attack of water that breaks the Ge–Ge bond of the SiGe cluster model GeH(GeH₃)(SiH₃)-GeH₃ in the aqueous phase, adduct-free direct route in pure H₂O, 3 explicit waters in addition to the reactants / PBE0-D3(BJ)/SMD//B3LYP-D4 (remark: this method missed its lab check) / Gibbs free energy of association of the separated reactants into the reactant complex at 25 °C: 18.5 kJ mol⁻¹ / Gibbs energy of the first transition state relative to the separated reactants (2 Ge-O bonds form and Ge-Ge breaks, 25 °C): 180.3 kJ/mol / relative free energy of the post-cleavage intermediate carrying a new group on its center (25 °C, sum of isolated reactants set to zero): 174.6 kJ mol⁻¹ / Gibbs free energy change from the separated reactants to the product complex at 25 °C: 54.8 kJ mol⁻¹
ethylenediamine-assisted Si–O hydrolysis step in the aqueous etching of SiO₂ (modeled by the Si(OSiH₃)₂F-OSiH₃ cluster), 3 extra explicit H2O, [etchant] = 1 M, associative pathway / LC-ωPBE-D3(BJ)/SMD//B3LYP-D4 (remark: this method missed its lab check) / Gibbs free energy of association of the separated reactants into the reactant complex at 25 °C: 34.7 kJ mol⁻¹ / Gibbs energy of activation for TS1 measured from the separated reactants (Si-O formation and H transfer, 25 °C): 42.6 kJ mol⁻¹ / relative free energy ΔG of the adduct IM1 at 25 °C (separated reactants taken as zero): -9.5 kJ mol⁻¹ / free energy of intermediate 2 (an adduct) with respect to the isolated reactants at 25 °C: 12.2 kJ mol⁻¹ / ΔG(TS3, Si–O cleavage) vs. separated reactants at 25 °C: 29.2 kJ mol⁻¹ / Gibbs free energy change from the separated reactants to the product complex at 25 °C: -0.3 kJ mol⁻¹